Relaxed structures from a DFT study of CH2CHNCH2 adsorbed on Al-terminated Ni2Al3(10-11)

They can include metastable forms and reference structures, such as a clean host or a free molecule. Learned potentials proposed many of the starting structures, and made any amorphous part.

A slab (Al60C3H5NNi30), relaxed in rev-vdW-DF2 with the first 50 atoms held:
99
Lattice="11.7163 0 0 -5.5533 10.3166 0 0 0 25" pbc="T T F"
Al 5.361 1.13 6
Al 1.908 3.193 6
Al -1.546 5.256 6
Al 6.716 7.32 6
Al 3.262 9.383 6
Al 2.685 0.572 6.107
Al 8.154 1.882 6.054
Al -0.769 2.635 6.107
Al 4.7 3.946 6.054
Al 7.493 4.698 6.107
Al 1.246 6.009 6.054
Al 4.039 6.762 6.107
Al -2.208 8.072 6.054
Al 0.585 8.825 6.107
Al 6.055 10.136 6.054
Ni 9.837 0.777 7.418
Ni 6.383 2.841 7.418
Ni 2.929 4.904 7.418
Ni -0.524 6.967 7.418
Ni -3.978 9.031 7.418
Ni 7.162 0.221 7.528
Ni 3.708 2.284 7.528
Ni 0.254 4.348 7.528
Ni -3.2 6.411 7.528
Ni 5.063 8.474 7.528
Al 2.598 0.427 8.839
Al -0.856 2.49 8.839
Al 7.407 4.553 8.839
Al 3.953 6.617 8.839
Al 0.499 8.68 8.839
Al 5.391 1.179 8.892
Al 8.184 1.932 8.946
Al 1.937 3.243 8.892
Al 4.73 3.995 8.946
Al -1.517 5.306 8.892
Al 1.276 6.059 8.946
Al 6.746 7.369 8.892
Al -2.178 8.122 8.946
Al 3.292 9.433 8.892
Al 6.085 10.185 8.946
Ni 7.074 0.074 10.257
Ni 3.62 2.138 10.257
Ni 0.166 4.201 10.257
Ni -3.287 6.264 10.257
Ni 4.975 8.328 10.257
Ni 0.945 1.582 10.366
Ni 9.207 3.645 10.366
Ni 5.753 5.708 10.366
Ni 2.299 7.771 10.366
Ni -1.155 9.835 10.366
Al 8.113 1.794 11.646
Al 4.644 3.871 11.646
Al 1.184 5.955 11.624
Al 6.039 10.054 11.623
Al 5.423 1.235 11.723
Al -0.838 2.507 11.709
Al 1.95 3.307 11.75
Al 7.427 4.589 11.722
Al -1.485 5.344 11.747
Al 3.959 6.64 11.707
Al -2.267 7.975 11.684
Al 2.631 0.477 11.768
Al 6.765 7.414 11.761
Al 0.528 8.738 11.775
Al 3.342 9.469 11.757
Ni 0.832 1.378 13.234
Ni 6.428 2.917 13.229
Ni 9.09 3.457 13.204
Ni 5.646 5.516 13.214
Ni -0.514 7.055 13.228
Ni 2.174 7.579 13.235
Ni -1.274 9.649 13.205
Ni 9.892 0.87 13.255
Ni 2.988 5.002 13.252
Ni -3.893 9.082 13.261
Al 1.019 5.668 14.341
Al 5.84 9.747 14.328
Al 5.346 1.09 14.376
Al 7.983 1.62 14.433
Al -0.706 2.757 14.441
Al 1.939 3.158 14.427
Al 4.537 3.655 14.428
Al -1.654 5.31 14.422
Al 4.127 6.893 14.435
Al 6.838 7.241 14.445
Al 3.186 9.402 14.442
Al 7.485 4.673 14.511
Al 2.626 0.545 14.669
Al -2.25 7.952 14.699
Al 0.568 8.742 14.674
N -1.528 8.6 16.448
C -0.095 8.311 16.571
H -4.084 9.646 16.623
C 2.322 0.018 16.689
H 0.058 7.245 16.805
C -1.975 9.7 17.002
H 2.097 0.876 17.332
H 0.354 8.918 17.375
H -1.268 10.252 17.643

A slab (Al60C3H5NNi30), relaxed in rev-vdW-DF2 with the first 50 atoms held:
99
Lattice="11.7163 0 0 -5.5533 10.3166 0 0 0 25" pbc="T T F"
Al 5.361 1.13 6
Al 1.908 3.193 6
Al -1.546 5.256 6
Al 6.716 7.32 6
Al 3.262 9.383 6
Al 2.685 0.572 6.107
Al 8.154 1.882 6.054
Al -0.769 2.635 6.107
Al 4.7 3.946 6.054
Al 7.493 4.698 6.107
Al 1.246 6.009 6.054
Al 4.039 6.762 6.107
Al -2.208 8.072 6.054
Al 0.585 8.825 6.107
Al 6.055 10.136 6.054
Ni 9.837 0.777 7.418
Ni 6.383 2.841 7.418
Ni 2.929 4.904 7.418
Ni -0.524 6.967 7.418
Ni -3.978 9.031 7.418
Ni 7.162 0.221 7.528
Ni 3.708 2.284 7.528
Ni 0.254 4.348 7.528
Ni -3.2 6.411 7.528
Ni 5.063 8.474 7.528
Al 2.598 0.427 8.839
Al -0.856 2.49 8.839
Al 7.407 4.553 8.839
Al 3.953 6.617 8.839
Al 0.499 8.68 8.839
Al 5.391 1.179 8.892
Al 8.184 1.932 8.946
Al 1.937 3.243 8.892
Al 4.73 3.995 8.946
Al -1.517 5.306 8.892
Al 1.276 6.059 8.946
Al 6.746 7.369 8.892
Al -2.178 8.122 8.946
Al 3.292 9.433 8.892
Al 6.085 10.185 8.946
Ni 7.074 0.074 10.257
Ni 3.62 2.138 10.257
Ni 0.166 4.201 10.257
Ni -3.287 6.264 10.257
Ni 4.975 8.328 10.257
Ni 0.945 1.582 10.366
Ni 9.207 3.645 10.366
Ni 5.753 5.708 10.366
Ni 2.299 7.771 10.366
Ni -1.155 9.835 10.366
Al 8.097 1.802 11.631
Al 4.655 3.866 11.628
Al 1.211 5.932 11.632
Al 2.589 0.424 11.693
Al -0.86 2.505 11.701
Al -1.446 5.351 11.716
Al 3.97 6.638 11.711
Al -2.274 7.972 11.699
Al 0.514 8.697 11.698
Al 6.011 10.043 11.651
Al 5.407 1.212 11.762
Al 1.961 3.276 11.776
Al 7.447 4.61 11.768
Al 6.76 7.417 11.794
Al 3.314 9.477 11.771
Ni 0.812 1.425 13.188
Ni 6.406 2.894 13.221
Ni 9.059 3.445 13.223
Ni 5.676 5.523 13.207
Ni 2.208 7.578 13.202
Ni -1.256 9.676 13.172
Ni 9.911 0.85 13.275
Ni 2.943 5 13.26
Ni -0.484 7.102 13.259
Ni -3.893 9.08 13.295
Al -1.776 5.391 14.33
Al 2.711 0.683 14.406
Al 7.972 1.549 14.381
Al -0.743 2.806 14.432
Al 4.5 3.665 14.366
Al 0.978 5.699 14.378
Al 4.119 6.804 14.447
Al 0.669 8.924 14.433
Al 5.942 9.843 14.418
Al 5.334 1.119 14.464
Al 1.866 3.195 14.488
Al 3.308 9.333 14.476
Al 6.814 7.25 14.589
Al 7.387 4.506 14.67
Al -2.194 8.055 14.716
N 7.349 6.59 16.425
C 7.019 5.169 16.573
H -3.32 9.171 16.698
H 5.945 5.052 16.8
C -2.649 8.3 16.752
C -3.321 7.054 17.061
H 7.608 4.709 17.384
H -1.808 8.506 17.424
H -2.833 6.37 17.774

A slab (Al60C3H5NNi30), relaxed in rev-vdW-DF2 with the first 50 atoms held:
99
Lattice="11.7163 0 0 -5.5533 10.3166 0 0 0 25" pbc="T T F"
Al 5.361 1.13 6
Al 1.908 3.193 6
Al -1.546 5.256 6
Al 6.716 7.32 6
Al 3.262 9.383 6
Al 2.685 0.572 6.107
Al 8.154 1.882 6.054
Al -0.769 2.635 6.107
Al 4.7 3.946 6.054
Al 7.493 4.698 6.107
Al 1.246 6.009 6.054
Al 4.039 6.762 6.107
Al -2.208 8.072 6.054
Al 0.585 8.825 6.107
Al 6.055 10.136 6.054
Ni 9.837 0.777 7.418
Ni 6.383 2.841 7.418
Ni 2.929 4.904 7.418
Ni -0.524 6.967 7.418
Ni -3.978 9.031 7.418
Ni 7.162 0.221 7.528
Ni 3.708 2.284 7.528
Ni 0.254 4.348 7.528
Ni -3.2 6.411 7.528
Ni 5.063 8.474 7.528
Al 2.598 0.427 8.839
Al -0.856 2.49 8.839
Al 7.407 4.553 8.839
Al 3.953 6.617 8.839
Al 0.499 8.68 8.839
Al 5.391 1.179 8.892
Al 8.184 1.932 8.946
Al 1.937 3.243 8.892
Al 4.73 3.995 8.946
Al -1.517 5.306 8.892
Al 1.276 6.059 8.946
Al 6.746 7.369 8.892
Al -2.178 8.122 8.946
Al 3.292 9.433 8.892
Al 6.085 10.185 8.946
Ni 7.074 0.074 10.257
Ni 3.62 2.138 10.257
Ni 0.166 4.201 10.257
Ni -3.287 6.264 10.257
Ni 4.975 8.328 10.257
Ni 0.945 1.582 10.366
Ni 9.207 3.645 10.366
Ni 5.753 5.708 10.366
Ni 2.299 7.771 10.366
Ni -1.155 9.835 10.366
Al 8.093 1.814 11.646
Al -2.243 7.988 11.64
Al 6.003 10.05 11.639
Al 2.613 0.452 11.706
Al -0.831 2.532 11.721
Al 1.982 3.301 11.704
Al 4.639 3.859 11.702
Al 7.402 4.574 11.717
Al 1.201 5.901 11.717
Al 3.973 6.64 11.733
Al 0.512 8.694 11.711
Al 3.312 9.489 11.741
Al 5.421 1.225 11.765
Al -1.495 5.359 11.765
Al 6.783 7.408 11.754
Ni 9.873 0.883 13.247
Ni 0.821 1.381 13.182
Ni 9.113 3.474 13.188
Ni 2.994 4.994 13.24
Ni 5.623 5.533 13.249
Ni 2.21 7.613 13.184
Ni -1.274 9.652 13.188
Ni 6.386 2.964 13.319
Ni -0.416 7.026 13.313
Ni -3.911 9.12 13.261
Al 1.844 3.232 14.328
Al 7.976 1.661 14.42
Al 7.589 4.809 14.442
Al 6.709 7.322 14.429
Al -2.356 7.752 14.394
Al 3.217 9.424 14.412
Al 5.868 9.845 14.412
Al 2.718 0.677 14.453
Al 5.316 1.137 14.451
Al -0.743 2.642 14.502
Al -1.415 5.186 14.455
Al 0.615 8.911 14.45
Al 4.037 6.865 14.59
Al 4.523 3.759 14.694
Al 1.266 5.904 14.733
N 3.536 6.337 16.423
C 2.094 6.109 16.598
C 4.447 5.416 16.731
H 5.482 5.784 16.66
C 4.315 4.014 16.878
H 3.34 3.587 17.127
H 1.683 7.004 17.097
H 1.897 5.241 17.248
H 5.161 3.497 17.341

A slab (Al60C3H5NNi30), relaxed in rev-vdW-DF2 with the first 50 atoms held:
99
Lattice="11.7163 0 0 -5.5533 10.3166 0 0 0 25" pbc="T T F"
Al 5.361 1.13 6
Al 1.908 3.193 6
Al -1.546 5.256 6
Al 6.716 7.32 6
Al 3.262 9.383 6
Al 2.685 0.572 6.107
Al 8.154 1.882 6.054
Al -0.769 2.635 6.107
Al 4.7 3.946 6.054
Al 7.493 4.698 6.107
Al 1.246 6.009 6.054
Al 4.039 6.762 6.107
Al -2.208 8.072 6.054
Al 0.585 8.825 6.107
Al 6.055 10.136 6.054
Ni 9.837 0.777 7.418
Ni 6.383 2.841 7.418
Ni 2.929 4.904 7.418
Ni -0.524 6.967 7.418
Ni -3.978 9.031 7.418
Ni 7.162 0.221 7.528
Ni 3.708 2.284 7.528
Ni 0.254 4.348 7.528
Ni -3.2 6.411 7.528
Ni 5.063 8.474 7.528
Al 2.598 0.427 8.839
Al -0.856 2.49 8.839
Al 7.407 4.553 8.839
Al 3.953 6.617 8.839
Al 0.499 8.68 8.839
Al 5.391 1.179 8.892
Al 8.184 1.932 8.946
Al 1.937 3.243 8.892
Al 4.73 3.995 8.946
Al -1.517 5.306 8.892
Al 1.276 6.059 8.946
Al 6.746 7.369 8.892
Al -2.178 8.122 8.946
Al 3.292 9.433 8.892
Al 6.085 10.185 8.946
Ni 7.074 0.074 10.257
Ni 3.62 2.138 10.257
Ni 0.166 4.201 10.257
Ni -3.287 6.264 10.257
Ni 4.975 8.328 10.257
Ni 0.945 1.582 10.366
Ni 9.207 3.645 10.366
Ni 5.753 5.708 10.366
Ni 2.299 7.771 10.366
Ni -1.155 9.835 10.366
Al 8.107 1.799 11.632
Al 4.647 3.848 11.627
Al 1.173 5.925 11.638
Al 6.016 10.036 11.645
Al 2.6 0.428 11.708
Al -0.841 2.512 11.705
Al 7.426 4.581 11.714
Al 3.952 6.621 11.671
Al -2.274 7.965 11.711
Al 0.497 8.676 11.673
Al 5.413 1.21 11.761
Al 1.961 3.284 11.753
Al -1.504 5.339 11.83
Al 6.759 7.405 11.817
Al 3.313 9.474 11.766
Ni 5.633 5.52 13.14
Ni 2.217 7.598 13.131
Ni 9.903 0.849 13.235
Ni 0.834 1.412 13.164
Ni 6.417 2.881 13.242
Ni 9.091 3.474 13.213
Ni 2.954 4.991 13.244
Ni -0.49 7.075 13.249
Ni -1.231 9.692 13.154
Ni -3.893 9.077 13.338
Al 7.996 1.552 14.392
Al 1.826 3.227 14.446
Al 4.513 3.681 14.388
Al 1.108 5.846 14.42
Al 4.102 6.793 14.411
Al 0.696 8.916 14.399
Al 5.95 9.903 14.432
Al 2.711 0.678 14.451
Al 5.333 1.116 14.478
Al -0.77 2.646 14.472
Al 7.434 4.607 14.467
Al 3.353 9.308 14.473
Al -1.475 5.218 14.61
Al 6.766 7.273 14.612
Al -2.149 8.118 14.702
N 7.786 5.834 15.81
C -2.51 5.901 16.262
C 6.739 6.596 16.515
C -2.066 7.337 16.544
H 5.924 5.971 16.908
H -1.008 7.342 16.861
H -2.399 5.239 17.146
H 7.142 7.255 17.291
H -2.642 7.842 17.339
